DFT results

harmonic transition-state theory on rev-vdW-DF2 gives the reaction Ru(CH2CHCHCH2)(PhEt)* → Ru(CH2CHCHCH2)* + PhEt* on Ru(0001) precovered with 5.0 O per nm² (1.59 nm² cell, PhEt: ethylbenzene) (remark: this method missed its lab check on clean surfaces' barriers; a pose with a barely broken bond is lower; an adsorbed state may be short-lived; may be too fast, as any rise to the separated fragments isn't counted) a log₁₀ of the forward rate constant k$_{f}$ (s⁻¹) at 200 °C of 11.1, a log₁₀ of the forward rate constant k$_{f}$ (s⁻¹) at 300 °C of 11.4 and a log₁₀ of the forward rate constant k$_{f}$ (s⁻¹) at 400 °C of 11.6. optB88-vdW//rev-vdW-DF2 gives the reaction MoH2Cp2* → MoH2(Cp)* + (Cp)* on Mo(321) precovered with 1.8 (Cp) per nm² (simulation cell of 1.67 nm² in the surface plane) (remark: the same calculation in rev-vdW-DF2 missed its lab check on clean surfaces' barriers; an adsorbate's ring lies on the surface, and has nearly left its metal; an adsorbed state may be short-lived; it may split as it lands; the barrier may be far too high, as the path may not begin at the reactant's lowest pose) a transition-state energy relative to the adsorbed reactant of 0.43 eV. DD-PBE0 on HSE06 geometries predicts that a substitutional gold impurity at the silicon site in 3C-carborundum (3C polytype, charge +1, spin 1, about C1 symmetry, nucleus: C with 4 Si at 1.88 to 1.89 Å, 6.38 Å from the atom with the most spin) (remark: the ground state is unsure) has an isotropic ¹³C hyperfine coupling constant of 5.99 MHz, a dipolar ¹³C hyperfine coupling constant T (A∥ = a$_{iso}$ + 2T) of 1.69 MHz and a site spin magnetisation (Voronoi-cell integration) of 0.030 electrons. HSE06 band edges on the r2SCAN+rVV10 line-up predicts that a ferroelectric Pca2_1 HfO$_{2}$(111) film sandwiched between Ru(0001) electrodes under short-circuit conditions (6 cation planes thick, hcp Ru strained to fit the film, abrupt single-domain model, polarization counted from cubic fluorite, with 1/2 N added for each outermost cation at its top interface, polarized toward the top interface) (remark: this method missed its lab check) has an electron injection barrier at the electrode from which the polarization points away of 2.59 eV, an n-type SBH (polarization into the interface) of 2.93 eV, a Φ$_{p}$ (P pointing away from the interface) of 3.56 eV and a Schottky barrier for holes Φ$_{Bp}$ (P toward the contact) of 3.22 eV. DFT-HSE06 predicts that a pair made of a substitutional nitrogen impurity at the oxygen site and a substitutional carbon impurity at the oxygen site in α-quartz silicon dioxide (P3$_{2}$21) (charge-state-specific ground-state geometry) (remark: depends on the cell's size; not checked against measurements) has a relaxation volume in charge state 0 of -24.9 Å³. DD-PBE0 on HSE06 geometries predicts that F on O's site next to Y on Zr's site in monoclinic ZrO2 (P21/c) (charge -1, spin 1/2, on the O site with 3 Zr at a mean 2.09 Å, about C1 symmetry, nucleus: Zr with 7 O at 2.08 to 2.26 Å, 3.24 Å from the atom with the most spin) (remark: not checked against measurements) has a ⁹¹Zr quadrupole coupling constant C$_{Q}$ of -15.2 MHz. LAK with a full core hole on r2SCAN geometries gives an O atom (neighbours Ga at 2.04 Å (which has 5 O), In at 2.21 Å (6 O), In at 2.27 Å (6 O), In at 2.29 Å (6 O)) in amorphous InGaZnO_x (In/Ga/Zn molar ratio 2/1/2) (quenched structure 7, no defects, broadening of 1 eV, energy axis shifted so the ZnO peak matches experiment) (remark: not checked against measurements; a learned potential made the glass) an O K-edge σ$_{abs}$ at peak 1 of 2 of 0.96 Mb and an O K-edge XAS peak cross-section (peak 2 of 2) of 0.75 Mb. PBEsol on r2SCAN geometries gives a substitutional zinc impurity at the zirconium site in zirconium disilicide (Cmcm) (rich limits from the elemental reference phases or the onset of spontaneous vacancy formation, neglecting secondary compound phases) (remark: not checked against measurements) a solution energy of Zn under Zr-rich conditions, relative to bulk Zn of 4.22 eV and a solution energy of Zn under Si-rich conditions, relative to bulk Zn of 1.94 eV.